Calculated properties

r2SCAN+rVV10 predicts that polar orthorhombic (Pca2_1) Hf0.5Zr0.5O2, Al on 6.25% of cation sites, Ga on 6.25% of cation sites, compensating O vacancies on 3.12% of O sites (stress-free, one quasi-random Hf14Zr14Al2Ga2O62 cell) (remark: the polar phase is strongly distorted) has a mean Bader charge of Al of 2.59 e, a mean Bader charge of Hf of 2.72 e, a mean Bader charge of Zr of 2.68 e, a mean Bader charge of Ga of 2.01 e and a mean Bader charge of O of -1.37 e.
r2SCAN+rVV10//rev-vdW-DF2 predicts that Ir(211): cyclo[CH(O)CHCHCHCH]* → cyclo[CCHCH(O)CHCH]* + H* (remark: not checked against measurements) has a reaction energy (each species adsorbed separately) of 0.39 eV.
DFT-LDA predicts that HfO2 in the polar orthorhombic phase (space group Pca2_1, No. 29) with uncompensated V_O on 6.25% of O sites (stress-free, Hf32O60 cell, uniform polarization reversal with oxygen crossing the cation planes, through Pbcm) (remark: the same calculation in r2SCAN+rVV10 missed its lab check; real films switch at far lower fields) has an intrinsic coercive field from the path's steepest slope (forward) of 12.2 MV/cm and an intrinsic coercive field from the path's steepest slope (backward) of 12.2 MV/cm.
transition-state theory on optB88-vdW//r2SCAN+rVV10 predicts that aniline adsorbed on F-terminated amorphous Al2O3 (7.2 F nm⁻²) (1.11 nm² cell) (remark: not checked against measurements; includes a rearrangement of the surface; one patch of a glass that a learned potential made; the slab has a lower form) has a Arrhenius activation energy of molecular desorption (250 °C) of 1.95 eV, a log10 of the rate constant of molecular desorption in s⁻¹ (150 °C) of -5.1, a log10 of the rate constant of molecular desorption in s⁻¹ (250 °C) of -0.6, a log10 of the rate constant of molecular desorption in s⁻¹ (350 °C) of 2.4 and a log10 of the rate constant of molecular desorption in s⁻¹ (450 °C) of 4.6.
optB88-vdW on rev-vdW-DF2 geometries gives an ordered monolayer of the thiol C2H6S (R-SH → RS* + ½ H2, R = ethyl) on Mo(110) (clean surface) (remark: not checked against measurements; a small difference, which magnifies errors) a reaction energy per added molecule (on going from 3.58 to 4.09 per nm², negative if favourable) of -2.2 eV and a reaction energy per added molecule (on going from 4.09 to 4.77 per nm², negative if favourable) of -2.3 eV.
r2SCAN meta-GGA gives an O atom (bonded to 3 In; to 3 In and 1 Zn without the defect; 1.83 Å from the defect) at an O vacancy (charge +2; the missing O was bonded to 3 In; nearest metals In at 2.1 Å, In at 2.2 Å, In at 2.3 Å, In at 3.2 Å and In at 3.3 Å) in amorphous In-Ga-Zn oxide (In:Ga:Zn = 3:1:1) (remark: such values missed their lab check; a learned potential made the glass; the sign means little, as η is near 1) a quadrupole coupling C_Q of ¹⁷O of -4.07 MHz and a field-gradient asymmetry η of 0.98.
harmonic transition-state theory on optB88-vdW//rev-vdW-DF2 gives the elementary step cyclo-CH(SiCl)CHCHCHCH* → (Cp)* + SiCl* on the Si termination of MnP-type RhSi(011) (lattice parameters b < a < c) (remark: the same calculation in rev-vdW-DF2 missed its lab check on barriers) a log10 of the forward rate constant in s⁻¹ (200 °C) of 5.5, a log10 of the forward rate constant in s⁻¹ (300 °C) of 6.9, a log10 of the forward rate constant in s⁻¹ (400 °C) of 7.8 and a log10 of the backward rate constant in s⁻¹ (300 °C, per site at unit coverages) of 8.9.
r2SCAN+rVV10 predicts that the band of the bend of CH bonded to two C and Hf (the 5th highest in wavenumber of 6 such; 2 modes per cell) at the reacting site after the step O-H* + O-Hf(C5H5)(NMe2)2* → (O)2Hf(C5H5)(NMe2)* + HNMe2 (earlier: HfCp(NMe2)3 binds at O-H and loses NMe2 as HNMe2) on OH-terminated amorphous SiO2 (4.1 OH nm⁻²) (1.5 nm² cell) (remark: such values missed their lab check in r2SCAN+rVV10; one small patch, and a learned potential made the glass; the product may have lower forms) has a harmonic wavenumber (intensity-weighted mean) of 920 cm-1 and a harmonic wavenumber with D in place of H of 737 cm-1.
RPBE-D3//r2SCAN+rVV10 gives AlMe3 adsorbed on GaN(0001), with OH on three in four of the top Ga atoms and H2O on the rest (coverage 0.95 per nm², reacted: split into AlCH3 (on O) and C2H6 (unbound), 2 Al-C bonds opened and 1 C-C bond formed) (remark: not checked against measurements; electrons probably enter the slab's conduction band, so it's sensitive to the cell and method; the slab has an unscreened polarization field; counts from the monomer, though the vapour can be largely dimers; the surface is metastable, as it has a lower form; other products may be lower) a reactive adsorption energy from the gas (negative if exothermic) of -1.33 eV.
harmonic transition-state theory on r2SCAN+rVV10//rev-vdW-DF2 gives the reaction Al(acac)* → Al* + acac* on Al/Ni-terminated NiAl(110) (acac: acetylacetonate) (remark: the same calculation in rev-vdW-DF2 missed its lab check on barriers) a log10 of the forward rate constant in s⁻¹ (200 °C) of -8.7, a log10 of the forward rate constant in s⁻¹ (300 °C) of -4.9, a log10 of the forward rate constant in s⁻¹ (400 °C) of -2.2 and a log10 of the backward rate constant in s⁻¹ (300 °C, per site at unit coverages) of 10.0.
HSE06 hybrid DFT predicts that a near-interface Ge DB (three Ge back bonds) with extra H in Al2O3/Ge(001) (0.3 Å into the Ge from interface 1, the upper (001) face of Ge against Al2O3) (remark: one site in one model; shallow levels aren't counted; a lower structure may be missing) has a stable charge across the gap of Ge of 0.00 e.
HSE06 hybrid DFT gives Ba at the Hf position in monoclinic hafnia in P21/c, no. 14 (net spin 1 μB at charge +1 and 0 μB at charge 0) a transition level above valence band (+1/0) of 0.73 eV and a transition level below conduction band (+1/0) of 4.99 eV.
PBE0-D3(BJ)//ωB97X-D3(BJ) predicts that the reaction Ba(OH)2(g) + e⁻ → Ba(OH)(g) + OH⁻(g) (remark: not checked against measurements) has a thermochemical threshold energy at 0 K of 2.76 eV.
RPBE predicts that D023 zirconium trialuminide (D023 structure) (remark: not checked against measurements) has an electron-phonon coupling constant λ of 0.180, a transport electron-phonon coupling constant λ_tr (along a) of 0.186, a transport electron-phonon coupling constant λ_tr (along c) of 0.195 and a logarithmic average phonon energy ω_log of 24.9 meV.
r2SCAN+rVV10 gives the reaction H* + H* → H2(g) (recombinative desorption) at two bonded surface atoms (Al-H and N-H) on otherwise uncovered (11-20) surface of AlN (1.07 nm² cell) a Bader charge of the reacting N atom at the transition state of -2.26 e and a Bader charge of the reacting Al atom at the transition state of 2.48 e.
r2SCAN meta-GGA predicts that oxygen interstitial (O_i) in amorphous In-Ga oxide with In:Ga = 2:1 (at a site where it rests at charge 0 as a peroxide ion, with O bonded to Ga at 1.88 Å, In at 2.39 Å, and O bonded to Ga at 1.90 Å, In at 2.23 Å, Fermi level at the conduction band minimum, against ½O2) (remark: a learned potential made the glass; not checked against measurements, and a related check on crystals missed; a single hole may be bound too weakly; one site in one model; a lower form of another sort isn't counted) has a formation energy (charge -1) of 0.46 eV.
CCSD(T)//ωB97X-D3(BJ) gives dissociative electron attachment to gas-phase ScI2(OH) yielding I⁻ and ScI(OH) (remark: not checked against measurements) a thermochemical threshold energy at 0 K of 0.87 eV.
HSE06 on r2SCAN+rVV10 geometries gives wurtzite GaN with 16.7% Y on the cation sublattice ((0001) film at -1% biaxial strain, one quasi-random Ga40Y8N48 cell, lowest unconstrained path found for polarization reversal in 48 formula units) (remark: not checked against measurements) a switching barrier of 90.4 meV per formula unit.
PBEsol on r2SCAN geometries predicts that an extra Co atom in amorphous CaMgSi2O6 (charge +3, Fermi level at mid-gap, mean over cells' lowest sites) (remark: not checked against measurements; a learned potential made the glass) has a solution energy (against bulk Co) of 3.64 eV and a solution energy (against a free Co atom) of -2.18 eV.
DFT (PBEsol) gives O-deficient, Co-doped monoclinic ZrO2 (P21/c), 9.38% of cation sites holding Co and 4.69% of O sites empty for charge neutrality (stress-free, one quasi-random Zr29Co3O61 cell) (remark: not checked against measurements) an energy relative to the polar Pca21 phase of -47.4 meV per formula unit.
harmonic transition-state theory on RPBE//rev-vdW-DF2 gives the reaction Ir(CH2CHCH2)(CO)3* → Ir(CH2CHCH)(CO)3* + H* on Si-terminated IrSi(011) (axes b < a < c) a log10 of the forward rate constant in s⁻¹ (200 °C) of -2.8, a log10 of the forward rate constant in s⁻¹ (300 °C) of 0.1, a log10 of the forward rate constant in s⁻¹ (400 °C) of 2.2, a log10 of the backward rate constant in s⁻¹ (300 °C, per site at unit coverages) of 2.0 and a log10 of the reaction probability per collision from the gas (300 °C) of -12.0.
HSE06 hybrid DFT predicts that an O vacancy near the interface of amorphous HfO2 on amorphous In3GaZn2O8 (1.6 Å into the amorphous In3GaZn2O8 from interface 2, at a site bonded to 1 Hf + 2 In + 1 Zn, Fermi level at the VBM of amorphous In3GaZn2O8, against O2 molecules) (remark: one site in one model; not checked against measurements) has a formation energy (charge 0) of 4.27 eV.
LC-ωPBE-D3(BJ)/SMD//B3LYP-D4 with no outer waters and a literature proton hydration energy gives the aqueous equilibrium [TiO(H2O)5]²⁺ + HSO4⁻ + H⁺ ⇌ [Ti(SO4)(H2O)5]²⁺ + H2O (ligand, in any protonation state: sulfate) (remark: not checked against measurements, and ωB97M-V/SMD's mean absolute error on binding constants is 8.1 log units) a log10 of the equilibrium constant at 25 °C of -13.9.
harmonic transition-state theory on RPBE//rev-vdW-DF2 predicts that the reaction RuH2(PF3)2* → RuH2(PF3)* + PF3* on Ru(0001) (remark: an earlier saddle may be higher) has a log10 of the backward rate constant in s⁻¹ (300 °C, per site at unit coverages) of 7.1.
DD-PBE0 on HSE06 geometries gives an O vacancy in hexagonal lanthana in P-3m1, no. 164 (charge -1, spin 1/2, on the O site with 6 La at a mean 2.73 Å, about C3v symmetry, nucleus: La with 7 O at 2.37 to 2.82 Å, with the most spin, mean of 3 alike) (remark: hardly checked against measurements for such a metal; this charge is never the stable one; the defect's images may have set the spin's place; the orbital term is left out, and may be large; the isotropic part lacks core polarization) an isotropic ¹³⁹La hyperfine coupling a of -6.08 MHz and an axial ¹³⁹La hyperfine coupling b (A∥ = a + 2b) of 4.77 MHz.
a collision-limit estimate on ωB97M(2)//PBE0-D3(BJ) predicts that the gas-phase reaction TeMe2 → TeMe + Me (remark: not checked against measurements; spin-orbit coupling is treated only roughly) has a log10 of an upper bound on the high-pressure rate constant in s⁻¹ (200 °C) of -7.2, a log10 of an upper bound on the high-pressure rate constant in s⁻¹ (300 °C) of -2.9 and a log10 of an upper bound on the high-pressure rate constant in s⁻¹ (400 °C) of 0.1.
r2SCAN+rVV10 predicts that a 5-layer stack of WSe2 in AbA CaC BcB CaC AcA stacking (sites lettered from the bottom, anions in capitals) (remark: not checked against measurements) has a valence band maximum relative to the vacuum above (at Γ) of -5.079 eV, a share of the valence band maximum on layer 1 from the bottom of 9 %, a share of the valence band maximum on layer 2 from the bottom of 30 %, a share of the valence band maximum on layer 3 from the bottom of 32 %, a share of the valence band maximum on layer 4 from the bottom of 23 % and a share of the valence band maximum on layer 5 from the bottom of 6 %.
rev-vdW-DF2//r2SCAN+rVV10 predicts that the reaction [CH3O]* + Ru(tmm)(CO)3 → [CH3O]Ru(tmm)(CO)2* + CO (Ru(tmm)(CO)3 = tricarbonyl(trimethylenemethane)ruthenium) at a full inhibitor layer of trimethoxy(propyl)silane (bound by Si(nPr)(OMe)3 → SiC5H13O2* + CH3O*; 1.7 per nm²) on bare TiN(100) (1.78 nm² cell) (remark: not checked against measurements; from a constrained structure, not a true saddle; its electronic state is in doubt; the constraint may raise the top) has an activation barrier (from the adsorbed state) of 2.49 eV.
r2SCAN+rVV10//rev-vdW-DF2 gives the step W(OH)F4* + H* → WF4* + H2O* on the Si-terminated (112) facet of the tetragonal phase of WSi2 (remark: the same calculation in rev-vdW-DF2 missed its lab check; only an estimate, as no saddle converged) an activation barrier from the separately adsorbed reactants of 2.64 eV.
LAK on r2SCAN geometries predicts that an O atom (bonded to 2 In and 2 Zn; 2.90 Å from the defect) at an O vacancy holding one H (charge -1; as H on metal; the missing O was bonded to 4 Zn; nearest metals Zn at 1.8 Å, Zn at 1.9 Å, Zn at 2.4 Å, Zn at 2.6 Å and Zn at 3.2 Å) in amorphous In-Zn oxide (In:Zn = 1:5) (remark: such values missed their lab check; a learned potential made the glass; it may ionize in a larger cell; metals trap two of the electrons, and in HSE06 such forms are almost never as stable as charge +1; the sign means little, as η is near 1) has a quadrupole coupling C_Q of ¹⁷O of 2.09 MHz.
B2GP-PLYP-D3(BJ)//ωB97X-D3(BJ) gives the gas-phase dissociative ionization e⁻ + AuMe(PF3) → Au(PF3)⁺ + CH3 + 2 e⁻ (remark: not checked against measurements) a thermochemical threshold energy at 0 K of 10.58 eV.
optB88-vdW//rev-vdW-DF2 predicts that the surface reaction BH3* + F* ⟶ BH2* + HF* on the W(110) slab (remark: the same calculation in rev-vdW-DF2 missed its lab check) has an activation barrier from the separately adsorbed reactants of 1.75 eV.